Simulation summary

amorphous oxide with a metal composition of In:Ga:Zn = 1:1:2, In atom (bonded to 6 O; 3.05 Å from the defect) at interstitial H (charge -1; as a hydroxyl; nearest metals Zn at 2.2 Å, In at 2.4 Å, Zn at 2.4 Å, Zn at 2.7 Å and Zn at 3.0 Å) | LAK on r²SCAN geometries (remark: such values missed their lab check, which had only other elements; a learned potential made the glass; it may ionize in a larger cell; metals trap two of the electrons, and in HSE06 such forms are almost never as stable as charge +1) | ¹¹⁵In quadrupole coupling C_Q (eQV_zz/h): 143 MHz
amorphous Si3N4 with 4.3 NH2/nm² and 4.3 NH/nm², band of the symmetric N-H stretch of hydrogen-bonded NH2 bonded to Si (one mode per cell) at the reacting site after the step N-H* + HfCl4 → N-HfCl3* + HCl, supercell cross-section 1.2 nm² | rev-vdW-DF2 (remark: not checked against measurements; one small patch, and a learned potential made the glass; the product may have lower forms) | out-of-plane IR intensity per cell: 36 km/mol
bare β-Mo2N(001), etch step *NH + HBr(g) → Br (on 3 Mo) + *NH-H (HBr splitting its H-Br bond; once the site has reacted with 1 HBr), 1.44 nm² cell | r²SCAN+rVV10 (remark: r2SCAN+rVV10's magnetism here may be an artefact; the saddle covers only a later part of the step; the surface is metastable, as it has a lower form) | r(N-H) at the TS, bond formed: 1.34 angstrom | Br-H separation at the saddle point (bond broken in the reaction): 6.01 angstrom | lower bound on the imaginary frequency of the transition state: 1059 cm-1
Si-O bond-breaking step in wet etching of Zr silicate by aqueous HF plus H3O⁺ (cluster model SiF3-OZr(OH)3), microsolvated by 3 additional H2O, c(preassociated etchant) = 1 mol/L, associative path | PBE0-D3(BJ)/SMD//B3LYP-D4 (remark: this method missed its lab check; includes the metal's uptake of water; the metal may hold too few waters; forms with a further bridge, which can be much lower, were left out) | Gibbs free energy of the reactant complex relative to the separated reactants at 25 °C: -49.6 kJ/mol | ΔG‡(TS1) vs. separated reactants (Si–F formation + H transfer, 25 °C): -31.7 kJ/mol | relative Gibbs energy of intermediate 1 (adduct, 25 °C, separated reactants = 0): -61.8 kJ/mol | G(TS2) − G(separated reactants) for H transfer at 25 °C: -32.7 kJ/mol | ΔG of the second intermediate vs. separated reactants (adduct, 25 °C): -42.3 kJ/mol | ΔG(isolated reactants → TS3) at 25 °C with the Si-O bond forming in TS3: -29.4 kJ/mol
interstitial hydrogen near the Si4O5N2/Si(001) heterointerface, 1.3 Å into Si from interface 1, 1 N bond(s) at q = +1, 1 Si bond(s) at q = -1 | HSE06 (remark: one site in one model; its rebonding leaves an atom further out short of a bond) | net spin moment, q = 0: 1 μ_B | shortest bond distance from the H atom, to a neighbouring Si, charge state 0: 1.505 angstrom | intrinsic atomic orbital charge, H atom, q = 0: -0.17 e | largest Hirshfeld-projected spin on any one atom, an Si atom, charge state 0: 0.50 μ_B
reaction SiH3CH3* → SiH2CH3* + H* on Si-terminated MnP-type RhSi(011) (axes b < a < c) precovered with 4.4 CH2CHCH2 per nm², cell cross-section 1.58 nm^2 | rev-vdW-DF2 (remark: not checked against measurements) | ΔrE for separately adsorbed species: -0.46 eV
bilayer of GaSe-type Ga2SeTe (Se-Ga-Ga-Te from the bottom) on SnSe2 sliding from AbC AccA to AbC BaaB stacking, site order bottom to top, uppercase = anion, coherently strained layers | optB86b-vdW (remark: not checked against measurements) | unit-cell parameter: 3.883 angstrom
substitutional Ir at the Al site 4.2 Å below the Al/Ru-terminated RuAl(110) surface | r²SCAN+rVV10 on rescaled rev-vdW-DF2 geometries (remark: the same calculation in rev-vdW-DF2 missed its lab check on pure metals; the slab may have a lower magnetic state) | substitutional energy of Ir at the Al site (μ_Ir and μ_Al from the pure solids): 2.25 eV
stack of 6 WSe2 monolayers in AbA BcB AbA CaC AbA BcB order, stacking order: bottom → top, anions: uppercase | HSE06 on r²SCAN+rVV10 geometries (remark: not checked against measurements) | CBM weight on layer 5 from the bottom: 20 % | CBM weight on layer 6 from the bottom: 5 %
reaction of the HF2⁻ anion with Si(OH)3–Ge(SiH3)3 (model compound for SiGe) that cleaves the Si–Ge linkage in water, 3 additional explicit H₂O, etchant at 1 mol L⁻¹, associative reaction path | PBE0-D3(BJ)/SMD//B3LYP-D4 (remark: this method missed its lab check; the change with temperature is unreliable; ωB97M-V's barriers for Ge and SiGe are far above those from measured etch rates) | decadic logarithm of the Eyring–Polanyi rate per bond in s⁻¹ at 80 °C with etchant at 1 mol dm⁻³: 3.5
(001) CuCl2, reaction Cu(acnac)* + Cl* + Hacnac(g) → Cu(acnac)2* + HCl(g) (acnac = 4-iminopent-2-en-2-olate) at a top Cu atom (originally bonded to 4 Cl), 1.67 nm^2 surface supercell | HSE06-D3(BJ)//r²SCAN+rVV10 (remark: not checked against measurements; a lower magnetic state may exist; a state is an ion pair, not a neutral adsorbed molecule; a state may be metastable; an electron also moves, which the equation doesn't show; its electronic state is in doubt) | reaction energy for uptake of the ligand: 0.92 eV
clean (0001) facet of hexagonal La2O3, band of the symmetric C-H stretch of CH3 bonded to N (one mode per cell) at the reacting site after the step SiMe3(NMe2) → SiMe3* + NMe2*, supercell cross-section 1.2 nm² | r²SCAN+rVV10 (remark: the product may have lower forms) | mean bond distance of the stretching bonds: 1.104 angstrom | Cartesian harmonic force constant k coupling the two atoms along their bond: 26.5 eV/Å²
the reaction Ta((CH3)3CN)(N(CH3)2)2* → Ta((CH3)3CN)(N(CH3)2)* + N(CH3)2* on N-terminated ε-TaN(10-11) | r²SCAN+rVV10//rev-vdW-DF2 (remark: the same calculation in rev-vdW-DF2 missed its lab check) | transition-state energy relative to the adsorbed reactant: 1.08 eV
aqueous cleavage of the Si-O bond of Si(OH)3-OSO2OH (a cluster model of SiO2 in sulfuric acid) by HO2⁻ (keeping its O-O bond), 3 additional explicit H₂O, etchant at 1 mol L⁻¹, associative reaction path | ωB97M-V/SMD//B3LYP-D4 (remark: this method missed its lab check) | Gibbs free energy of the reactant complex relative to the separated reactants at 25 °C: -127.7 kJ/mol | G(TS1) − G(separated reactants) for Si–O formation at 25 °C: -90.3 kJ/mol | relative Gibbs energy of intermediate 1 (adduct, 25 °C, separated reactants = 0): -94.1 kJ/mol | ΔG(separated reactants → TS2) at 25 °C with 2 H transfers in TS2: -89.6 kJ/mol | ΔG of the second intermediate vs. separated reactants (adduct, 25 °C): -90.7 kJ/mol | Gibbs free energy of TS3 (Si-O bond cleavage) relative to the separated reactants at 25 °C: -80.8 kJ/mol
amorphous In-Ga oxide (In:Ga = 1:5), O atom (bonded to 3 Ga; 3.13 Å from the defect) at an O vacancy (charge +2; the missing O was bonded to 3 Ga; nearest metals Ga at 2.1 Å, Ga at 2.4 Å, Ga at 3.0 Å, Ga at 3.1 Å and Ga at 3.6 Å) | r²SCAN (remark: such values missed their lab check; a learned potential made the glass; includes a lasting rearrangement of the glass) | C_Q (e²qQ/h) of ¹⁷O: -5.53 MHz | quadrupole asymmetry parameter η: 0.77
alpha-quartz silica, Sn on the Si site complexed with P on the Si site, net spin moment: 1 μB for charge 0, 0 μB for charge -1, metastable defect configuration for charge 0 | HSE06 | (0/-) CTL above the VBM: 5.06 eV | (0/-) CTL below the CBM: 2.76 eV
BAs [F-43m], in tension along [210], other stresses relaxed | r²SCAN | length of the most stretched B–As bond at 12.5% tensile strain: 2.204 angstrom | length of the most stretched B–As bond at 15% tensile strain: 2.235 angstrom | length of the most stretched B–As bond at 17.5% tensile strain: 2.267 angstrom | length of the most stretched B–As bond at 20% tensile strain: 2.299 angstrom | length of the most stretched B–As bond at 22.5% tensile strain: 2.332 angstrom | length of the most stretched B–As bond at 25% tensile strain: 2.365 angstrom
single Sb adatom at a square-microfacet (A-type) step on the Ru(0001) surface | PBEsol (remark: not checked against measurements) | adatom adsorption energy at the lower step edge, referenced to the isolated atom (negative if bound): -5.948 eV
monoclinic zirconia, F on the O site complexed with C on the O site, charge 0, spin 1/2, on the O site with 4 Zr at a mean 2.21 Å and the O site with 3 Zr at a mean 2.09 Å, about C1 symmetry, nucleus: Zr with 5 O at 2.03 to 2.30 Å, 1 C at 2.20 Å and 1 F at 2.35 Å, 2.2 Å from the atom with the most spin | r²SCAN on HSE06 geometries (remark: this charge is never the stable one; the isotropic part is numerically unsure by about 3 MHz; the isotropic part lacks core polarization; in a test radical the isotropic part was over 25% off the all-electron value) | isotropic component of the ⁹¹Zr hyperfine tensor: -24.7 MHz
aqueous H2O2 + HCl oxidation of the Si–H bond of SiF3-H, extra explicit H2O: 3, etchant: 1 M and preassociated, oxidation: multistep | ωB97M-V/C-PCM//B3LYP-D4 (remark: this method missed its lab check; in ωB97M-V/SMD it lies below a neighboring minimum, so is no barrier from that side) | ΔG‡(TS1) vs. separated reactants (Si–O formation + H transfer, 25 °C): 48.6 kJ/mol
single platinum adatom on tungsten (110) subjected to 3% in-plane biaxial compression | transition-state theory on RPBE with r²SCAN+rVV10's prefactor (remark: not checked against measurements) | jump rate per path along the easiest diffusion direction at 25 °C: 110 s⁻¹ | jump rate per path along the easiest diffusion direction at 100 °C: 11000 s⁻¹ | jump rate per path along the easiest diffusion direction at 250 °C: 2.1e+06 s⁻¹ | jump rate per path along the easiest diffusion direction at 400 °C: 3.9e+07 s⁻¹
GaAl3P4 [P-43m], interstitial Mo, an ordered alloy | r²SCAN | shortest Mo–Ga bond length, q = +3: 2.61 angstrom | shortest Mo–Ga bond length, q = +2: 2.54 angstrom | shortest Mo–Ga bond length, q = +1: 2.52 angstrom | shortest Mo–Ga bond length, q = 0: 2.48 angstrom
hafnium–thallium neutral-atom pair in isolation, lowest state identified, negative values mean the thallium end is negative | scalar-relativistic r²SCAN | permanent dipole moment (PDM) at R = 1.6 Å: -3.65 D | permanent dipole moment (PDM) at R = 1.8 Å: -2.02 D | permanent dipole moment (PDM) at R = 2 Å: -1.33 D | permanent dipole moment (PDM) at R = 2.2 Å: -1.02 D | permanent dipole moment (PDM) at R = 2.4 Å: -0.19 D | permanent dipole moment (PDM) at R = 2.6 Å: -0.30 D
clean C54-TiSi2(001), C atom (bonded to 3 H and C; one of 4 alike) of intact adsorbed Hf(NEtMe)4, at a coverage of 0.64/nm² | RPBE ΔSCF on r²SCAN+rVV10 geometries (remark: not checked against measurements; the thin slab distorts; the surface is metastable, as it has a lower form; the hole is probably overscreened in this small cell) | core-level C 1s binding-energy shift (relative to C bonded to 3 H and C in gaseous Hf(NEtMe)4, after adding the adsorbate-free surface's work function): -0.86 eV